First-principles data

According to DFT-LDA, a Sb dopant on a Ge site in GeSiSn<sub>2</sub> in No. 160 (25% Sb) has a density of states within about 0.4 eV of the Fermi energy of 0.252 states/eV per atom.